{"compound": "RhLa2Ge", "space_group": "P21/m, monoclinic", "method": "r²SCAN", "electric field gradient V_zz at Rh [×10²¹ V/m²]": -16.4, "Rh quadrupolar asymmetry parameter η_Q": 0.93, "electric field gradient V_zz at Ge [×10²¹ V/m²]": 3.35, "Ge quadrupolar asymmetry parameter η_Q": 0.43, "absolute value of eQV_zz/h at the germanium nucleus [MHz]": 15.9, "max. NQR freq. (Ge) [MHz]": 2.61}
{"compound": "Li4Y3ScS8", "space_group": "R-3m", "method": "r²SCAN shifted to the HSE06 gap", "computed onset–gap separation (E_onset − E_gap) [eV]": 0.89, "optical absorption edge at 10 μm⁻¹ (direct transitions only) [eV]": 3.88, "linear absorption coefficient (direct transitions, 589 nm) [per μm]": 0.00, "ideal solar cell efficiency for a 0.5 μm thick absorber with direct absorption only [%]": 1.3}
{"compound": "ZnCu4Sc5", "space_group": "P4/mmm, tetragonal", "method": "r²SCAN", "ε_2^inter(3 eV)": 8.7, "ε_2^inter(5 eV)": 8.7}
{"compound": "Zn2Pt3", "space_group": "P4/mmm, tetragonal", "method": "r²SCAN", "avg. Bader charge (Pt) [e]": -0.45, "avg. Bader charge (Zn) [e]": 0.67}
{"compound": "Nb2TaC2", "space_group": "R-3m, rhombohedral", "method": "r²SCAN", "avg. Bader charge (Ta) [e]": 1.92, "avg. Bader charge (Nb) [e]": 0.95, "avg. Bader charge (C) [e]": -1.91}
{"compound": "HfSrLi2F8", "space_group": "I-4, tetragonal", "method": "r²SCAN shifted to the HSE06 gap", "n(0)": 1.48, "high-frequency dielectric constant ε_∞": 2.19, "index of refraction at 589 nm": 1.49, "optical anisotropy Δn in the long-wavelength limit": 0.008, "optical anisotropy Δn (589 nm)": 0.009, "ν_d": 100}
{"compound": "Pd2CoSe6", "space_group": "C2/m, monoclinic", "method": "r²SCAN+rVV10", "remark": "elastically unstable", "elastic constant C44 [GPa]": 32.2, "elastic constant C55 [GPa]": 10.7, "elastic constant C66 [GPa]": -7.6, "elastic constant C15 [GPa]": -0.8, "elastic constant C25 [GPa]": -18.2, "elastic constant C35 [GPa]": -11.6}
{"compound": "K2CuSb", "space_group": "Cmcm", "method": "r²SCAN+rVV10", "hole eff. mass (c direction) [mₑ]": 1.6, "hole effective mass along a [mₑ]": 2.0, "hole effective mass along the b axis [mₑ]": 2.2}
{"compound": "VPO4·H2O", "space_group": "C2/c", "method": "HSE06", "maximum absolute site-projected moment within V spheres [Bohr magnetons]": 1.53}
{"compound": "HoLiGe", "space_group": "P-62m, hexagonal", "method": "r²SCAN", "mean Li Bader volume [Å³]": 3.6, "mean Ho Bader volume [Å³]": 18.6, "mean Ge Bader volume [Å³]": 37.7}
{"compound": "InSr3O", "space_group": "P63/mmc, hexagonal", "method": "r²SCAN+rVV10", "spontaneous magnetization [T]": 0.066, "spin polarization ratio at the Fermi level [%]": -30}
{"compound": "V2TaSe6", "space_group": "C2/m, monoclinic", "method": "r²SCAN+rVV10", "mean Ta Bader volume [Å³]": 13.1, "mean V Bader volume [Å³]": 10.0, "mean Se Bader volume [Å³]": 27.6}
{"compound": "CeTlCsCl6", "space_group": "P-31c, trigonal", "method": "r²SCAN+rVV10", "hole effective mass in the ab plane [mₑ]": 19}
{"compound": "HfY15O24", "space_group": "C2, monoclinic", "method": "r²SCAN", "electronic DOS at the Fermi energy [per eV per atom]": 0.11}
{"compound": "Ni8ZrYB2", "space_group": "P6/mmm, hexagonal", "method": "r²SCAN", "CIELAB lightness": 83, "a*": 0.00, "colour coordinate b*": -1, "colour coordinate C* (CIELAB)": 1}
{"compound": "IrRuFe14", "space_group": "Cmmm, orthorhombic", "method": "r²SCAN", "plasma frequency ω_p [eV]": 4.73, "root-mean-square Fermi velocity [×10⁵ m/s]": 3.93, "ρ_0λ product [×10⁻¹⁶ Ω m²]": 10.1, "plasma frequency along the direction where it is lowest [eV]": 4.28, "largest principal value of ω_p [eV]": 5.03, "ρλ along the most favorable axis [×10⁻¹⁶ Ω m²]": 8.31}